Q: What does r2SCAN+rVV10 give for HfO<sub>2</sub> in the polar orthorhombic Pca2_1 structure with Mg replacing 3.12% of the cations and O vacancies on 1.56% (compensating) and 1.56% (uncompensated) of the O sites (stress-free, one quasi-random Hf31MgO62 cell, single domain, axis 1 the long one and 3 along the polarization as counted from fluorite) (remark: not checked against measurements)?
A: The piezoelectric coefficient d<sub>33</sub> is -2.2 pm/V, the piezoelectric coefficient d<sub>31</sub> is -2.0 pm/V, the piezoelectric coefficient d<sub>32</sub> is -1.8 pm/V, the piezoelectric coefficient d<sub>15</sub> is -2.3 pm/V, the piezoelectric coefficient d<sub>24</sub> is 7.2 pm/V and the piezoelectric strain coefficient d33,f of a laterally clamped film, along c is -3.41 pm/V.

Task: estimate the DFT-r2SCAN result for polar orthorhombic (Pca21) HfO<sub>2</sub> with La on 3.12% of the cation sites and V on 3.12% of the cation sites (stress-free, one quasi-random Hf30LaVO64 cell, single domain, axis 1 the long one and 3 along the polarization as counted from fluorite) (remark: not checked against measurements).
Answer: piezoelectric coefficient d<sub>33</sub> -2.1 pm/V, piezoelectric coefficient d<sub>31</sub> -8.6 pm/V, piezoelectric coefficient d<sub>32</sub> -1.3 pm/V, piezoelectric coefficient d<sub>15</sub> -8.2 pm/V, piezoelectric coefficient d<sub>24</sub> 7.0 pm/V and piezoelectric strain coefficient d33,f of a laterally clamped film, along c -4.34 pm/V